formula, space group, functional, formation energy from the elements [eV/atom], measured
PaPuGa6, #187, r2SCAN, -0.44, -
Ca3AgAu4, #123, r2SCAN, -0.66, -
La4RuCl5, C2/m, r2SCAN+rVV10, -2.01, -
RbNaCeF6, #163, r2SCAN, -3.55, -
Na2ThSnTe4, #10, r2SCAN+rVV10, -1.07, -
SrIBr2, #12, r2SCAN+rVV10, -1.75, -
Y5Si2B8, #127, r2SCAN, -0.75, -
CuIr2O6, #136, r2SCAN+U, -0.90, -
LaMnInS3, P21/m, r2SCAN+rVV10, -1.48, -
ErPt2Si2, #139, r2SCAN, -1.08, -
MgRh6Ge3P, P-6m2, r2SCAN, -0.64, -
Au5GeBi2, Cm, r2SCAN, 0.06, -
DyPdSb, #186, r2SCAN, -1.20, -
Tl2UF8, I4/mmm, r2SCAN, -2.97, -
La3Cu2Ga, #65, r2SCAN, -0.27, -
copper selenite, #12, r2SCAN+U+rVV10, -0.85, "CuSeO3 (phase not stated): formation enthalpy -386.9 kJ/mol (single crystal, 298.15 K, solution calorimetry)"
AgAl3, #59, r2SCAN, -0.01, -
Ca3Mn3(AsO4)4, #14, r2SCAN+U, -2.20, -
La3Ni4Zn2, #12, r2SCAN, -0.34, -
Y3NiAl3Si2, #189, r2SCAN, -0.76, -
Rb3TlCd2F9, #164, r2SCAN, -2.56, -
Sr3Pt2Sn7, #65, r2SCAN, -0.65, -
La6EuOsBr12, #2, r2SCAN+rVV10, -1.95, -
Ba2Ag2USe5, #12, r2SCAN+rVV10, -1.52, -
NiRh3Zn4, #123, r2SCAN, -0.40, -
RbAgNpTe3, Cmcm, r2SCAN+rVV10, -1.00, -
TiRhAs, F-43m, r2SCAN, -1.01, -
Ca2FeIr4Si3, #115, r2SCAN, -0.85, -
HoB6O9(OH)3, #161, r2SCAN, -2.49, -
AmO2(H2AsO4)2·H2O, #15, r2SCAN+rVV10, -1.42, -
Ba2Rh2Ge, C2/c, r2SCAN, -0.50, -
Sc2BiSe, #160, r2SCAN, -1.24, -